Calculated properties

formula, symmetry, case, theory, result
Ag6Zn5Sn intermetallic, P2/m, recoil-free γ-ray resonance absorption by tin-119, r²SCAN, Sn IS vs. CaSnO3 or SnO2 2.02 mm/s; quadrupole splitting ΔEQ of Sn 0.46 mm/s; Vzz at the Sn nucleus -5.48 ×10²¹ V/m²; η of the EFG at Sn 0.24
NiPdPtSn intermetallic, P4/nmm, recoil-free γ-ray resonance absorption by tin-119, r²SCAN, Sn IS vs. CaSnO3 or SnO2 1.32 mm/s; quadrupole splitting ΔEQ of Sn 0.10 mm/s; Vzz at the Sn nucleus -1.25 ×10²¹ V/m²; η of the EFG at Sn 0.00
strontium silver tin germanide SrAg2SnGe, I4mm, recoil-free γ-ray resonance absorption by tin-119, r²SCAN, Sn IS vs. CaSnO3 or SnO2 1.93 mm/s; quadrupole splitting ΔEQ of Sn -0.32 mm/s; Vzz at the Sn nucleus 3.84 ×10²¹ V/m²; η of the EFG at Sn 0.00
gold tin germanide Au8Sn2Ge, C2/m, recoil-free γ-ray resonance absorption by tin-119, r²SCAN, Sn IS vs. CaSnO3 or SnO2 2.27 mm/s; quadrupole splitting ΔEQ of Sn 0.29 mm/s; Vzz at the Sn nucleus -3.50 ×10²¹ V/m²; η of the EFG at Sn 0.12
barium silver tin antimonide BaAg2SnSb2, P-3m1, recoil-free γ-ray resonance absorption by tin-119, r2SCAN+rVV10, Sn IS vs. CaSnO3 or SnO2 3.46 mm/s; quadrupole splitting ΔEQ of Sn 0.25 mm/s; Vzz at the Sn nucleus -3.04 ×10²¹ V/m²; η of the EFG at Sn 0.00
nickel gallium tin oxide NiGa2SnO6, R3, recoil-free γ-ray resonance absorption by tin-119, r²SCAN, Sn IS vs. CaSnO3 or SnO2 0.25 mm/s; quadrupole splitting ΔEQ of Sn -0.32 mm/s; Vzz at the Sn nucleus 3.88 ×10²¹ V/m²; η of the EFG at Sn 0.00
CdSnAsP, I212121, recoil-free γ-ray resonance absorption by tin-119, r2SCAN+rVV10, Sn IS vs. CaSnO3 or SnO2 1.71 mm/s; quadrupole splitting ΔEQ of Sn -0.09 mm/s; Vzz at the Sn nucleus 1.02 ×10²¹ V/m²; η of the EFG at Sn 0.80
Sr2SnGeSe5, Cmc21, 119Sn Mössbauer spectrum, r2SCAN+rVV10, Sn IS vs. CaSnO3 or SnO2 3.36 mm/s; quadrupole splitting ΔEQ of Sn 0.64 mm/s; Vzz at the Sn nucleus -7.71 ×10²¹ V/m²; η of the EFG at Sn 0.03
Ba2SnSbS5, Cmc21, recoil-free γ-ray resonance absorption by tin-119, r2SCAN+rVV10, Sn IS vs. CaSnO3 or SnO2 2.23 mm/s; quadrupole splitting ΔEQ of Sn 0.88 mm/s; Vzz at the Sn nucleus -9.54 ×10²¹ V/m²; η of the EFG at Sn 0.86
lanthanum chromium tin oxide LaCrSnO6, P-31c, recoil-free γ-ray resonance absorption by tin-119, r²SCAN, Sn IS vs. CaSnO3 or SnO2 0.19 mm/s; quadrupole splitting ΔEQ of Sn -0.31 mm/s; Vzz at the Sn nucleus 3.80 ×10²¹ V/m²; η of the EFG at Sn 0.00
radium plutonium tin oxide Ra2PuSnO6, Fm-3m, recoil-free γ-ray resonance absorption by tin-119, r²SCAN, Sn IS vs. CaSnO3 or SnO2 0.18 mm/s; quadrupole splitting ΔEQ of Sn -0.04 mm/s; Vzz at the Sn nucleus 0.47 ×10²¹ V/m²; η of the EFG at Sn 0.00
CaLaAuSn, F-43m, 119Sn Mössbauer spectrum, r²SCAN, Sn IS vs. CaSnO3 or SnO2 2.01 mm/s; quadrupole splitting ΔEQ of Sn 0.00 mm/s
yttrium tin bismuth selenide Y4SnBiSe2, P2/m, recoil-free γ-ray resonance absorption by tin-119, r2SCAN+rVV10, Sn IS vs. CaSnO3 or SnO2 1.86 mm/s; quadrupole splitting ΔEQ of Sn -0.08 mm/s; Vzz at the Sn nucleus 0.84 ×10²¹ V/m²; η of the EFG at Sn 0.84
strontium ruthenium tin boride SrRu2Sn2B, P4/mmm, recoil-free γ-ray resonance absorption by tin-119, r²SCAN, Sn IS vs. CaSnO3 or SnO2 1.76 mm/s; quadrupole splitting ΔEQ of Sn -0.44 mm/s; Vzz at the Sn nucleus 5.30 ×10²¹ V/m²; η of the EFG at Sn 0.00
LaCuSn intermetallic, P63/mmc, recoil-free γ-ray resonance absorption by tin-119, r²SCAN, Sn IS vs. CaSnO3 or SnO2 1.71 mm/s; quadrupole splitting ΔEQ of Sn 0.25 mm/s; Vzz at the Sn nucleus -3.04 ×10²¹ V/m²; η of the EFG at Sn 0.00
stannite Ag2ZnSnS4, -, recoil-free γ-ray resonance absorption by tin-119, r²SCAN, Sn IS vs. CaSnO3 or SnO2 1.42 mm/s; quadrupole splitting ΔEQ of Sn -0.20 mm/s; Vzz at the Sn nucleus 2.44 ×10²¹ V/m²; η of the EFG at Sn 0.00
potassium zinc tin telluride K2ZnSnTe4, I-42m, recoil-free γ-ray resonance absorption by tin-119, r2SCAN+rVV10, Sn IS vs. CaSnO3 or SnO2 1.84 mm/s; quadrupole splitting ΔEQ of Sn 0.14 mm/s; Vzz at the Sn nucleus -1.71 ×10²¹ V/m²; η of the EFG at Sn 0.00
titanium tin selenide Ti5Sn3Se, P63/mcm, recoil-free γ-ray resonance absorption by tin-119, r²SCAN, Sn IS vs. CaSnO3 or SnO2 1.72 mm/s; quadrupole splitting ΔEQ of Sn -1.16 mm/s; Vzz at the Sn nucleus 13.0 ×10²¹ V/m²; η of the EFG at Sn 0.67
sodium copper tin sulfide Na2Cu2SnS4, C2/m, recoil-free γ-ray resonance absorption by tin-119, r²SCAN, Sn IS vs. CaSnO3 or SnO2 1.59 mm/s; quadrupole splitting ΔEQ of Sn 0.24 mm/s; Vzz at the Sn nucleus -2.79 ×10²¹ V/m²; η of the EFG at Sn 0.38
Ca3Sn2O7, Cmc21, 119Sn Mössbauer spectrum, r²SCAN, Sn IS vs. CaSnO3 or SnO2 0.12 mm/s; quadrupole splitting ΔEQ of Sn 0.46 mm/s; Vzz at the Sn nucleus -5.53 ×10²¹ V/m²; η of the EFG at Sn 0.07
cesium silver tin bromide CsAgSnBr6, P312, recoil-free γ-ray resonance absorption by tin-119, r2SCAN+rVV10, Sn IS vs. CaSnO3 or SnO2 1.07 mm/s; quadrupole splitting ΔEQ of Sn 0.02 mm/s; Vzz at the Sn nucleus -0.29 ×10²¹ V/m²; η of the EFG at Sn 0.00
KSnIO6, P312, recoil-free γ-ray resonance absorption by tin-119, r²SCAN, Sn IS vs. CaSnO3 or SnO2 0.16 mm/s; quadrupole splitting ΔEQ of Sn -0.58 mm/s; Vzz at the Sn nucleus 6.98 ×10²¹ V/m²; η of the EFG at Sn 0.00
manganese tin tungsten oxide MnSnWO6, P-31c, recoil-free γ-ray resonance absorption by tin-119, r²SCAN, Sn IS vs. CaSnO3 or SnO2 0.12 mm/s; quadrupole splitting ΔEQ of Sn -0.34 mm/s; Vzz at the Sn nucleus 4.13 ×10²¹ V/m²; η of the EFG at Sn 0.00
Ca2La3Sn3 intermetallic, P63/mcm, recoil-free γ-ray resonance absorption by tin-119, r²SCAN, Sn IS vs. CaSnO3 or SnO2 1.86 mm/s; quadrupole splitting ΔEQ of Sn -0.80 mm/s; Vzz at the Sn nucleus 9.12 ×10²¹ V/m²; η of the EFG at Sn 0.59
SnB2S4, Cccm, recoil-free γ-ray resonance absorption by tin-119, r²SCAN, Sn IS vs. CaSnO3 or SnO2 4.10 mm/s; quadrupole splitting ΔEQ of Sn -0.34 mm/s; Vzz at the Sn nucleus 4.03 ×10²¹ V/m²; η of the EFG at Sn 0.36
RhPtZn3Sn2 intermetallic, P63/mmc, recoil-free γ-ray resonance absorption by tin-119, r²SCAN, Sn IS vs. CaSnO3 or SnO2 1.75 mm/s; quadrupole splitting ΔEQ of Sn 0.58 mm/s; Vzz at the Sn nucleus -7.05 ×10²¹ V/m²; η of the EFG at Sn 0.00
lithium tin oxide Li8SnO6, R-3, recoil-free γ-ray resonance absorption by tin-119, r²SCAN, Sn IS vs. CaSnO3 or SnO2 0.18 mm/s; quadrupole splitting ΔEQ of Sn 0.12 mm/s; Vzz at the Sn nucleus -1.50 ×10²¹ V/m²; η of the EFG at Sn 0.00
Ba2Ga3Sn intermetallic, Fmmm, recoil-free γ-ray resonance absorption by tin-119, r²SCAN, Sn IS vs. CaSnO3 or SnO2 1.87 mm/s; quadrupole splitting ΔEQ of Sn 0.92 mm/s; Vzz at the Sn nucleus -11.0 ×10²¹ V/m²; η of the EFG at Sn 0.15
Na2Al2SnS6, C2/m, 119Sn Mössbauer spectrum, r²SCAN, Sn IS vs. CaSnO3 or SnO2 1.03 mm/s; quadrupole splitting ΔEQ of Sn 0.34 mm/s; Vzz at the Sn nucleus -4.03 ×10²¹ V/m²; η of the EFG at Sn 0.18
Pd9InSn2, P4/mmm, 119Sn Mössbauer spectrum, r²SCAN, Sn IS vs. CaSnO3 or SnO2 1.68 mm/s; quadrupole splitting ΔEQ of Sn 0.02 mm/s; Vzz at the Sn nucleus -0.28 ×10²¹ V/m²; η of the EFG at Sn 0.00
titanium gold tin carbide Ti4AuSnC2, P-6m2, recoil-free γ-ray resonance absorption by tin-119, r²SCAN, Sn IS vs. CaSnO3 or SnO2 2.03 mm/s; quadrupole splitting ΔEQ of Sn 2.43 mm/s; Vzz at the Sn nucleus -29.3 ×10²¹ V/m²; η of the EFG at Sn 0.00
LaYGaSn intermetallic, Amm2, recoil-free γ-ray resonance absorption by tin-119, r²SCAN, Sn IS vs. CaSnO3 or SnO2 1.80 mm/s; quadrupole splitting ΔEQ of Sn 0.78 mm/s; Vzz at the Sn nucleus 8.25 ×10²¹ V/m²; η of the EFG at Sn 0.97